Crystal  Theory  Result
Ga0.125Al0.875Sb/InAs heterostructure, pseudomorphic on Ga0.125Al0.875Sb(001)  HSE06 + spin-orbit coupling  conduction band offset Ec(InAs) − Ec(Al0.875Ga0.125Sb) -1.440 eV; valence band offset Ev(Al0.875Ga0.125Sb) − Ev(InAs) 0.158 eV; calculated Eg(Al0.875Ga0.125Sb) 1.470 eV; calculated Eg(InAs) 0.187 eV
Ga0.8125Al0.1875As/Ga0.6875In0.3125P heterostructure, pseudomorphic on GaAs(001)  HSE06 + spin-orbit coupling  conduction band offset Ec(In0.3125Ga0.6875P) − Ec(Al0.1875Ga0.8125As) 0.135 eV; valence band offset Ev(Al0.1875Ga0.8125As) − Ev(In0.3125Ga0.6875P) 0.291 eV; calculated Eg(Al0.1875Ga0.8125As) 1.534 eV; calculated Eg(In0.3125Ga0.6875P) 1.960 eV